Computed values

hybrid DFT (HSE06) predicts that the (110) surface of Ba5Ga (P4/mmm) (5.8 Å film) has a calculated bandgap of 0.0 eV.
DFT (r2SCAN) predicts that C at the S position (CS) in zincblende cadmium sulphide (F-43m, cubic) (1 in 16) has a net magnetic moment of the simulation cell (spin only) of 1.998 Bohr magnetons.
DFT-PBEsol gives the (11-20) face of wurtzite cadmium oxide (9.1 Å film) an EA of 5.4 eV.
r²SCAN+SOC gives Bi at the Mo position (BiMo) in molybdenum mononitride (P3m1, trigonal) (1 in 18) a density of states N(E) averaged over approximately EF ± 0.4 eV of 0.526 states/eV per atom.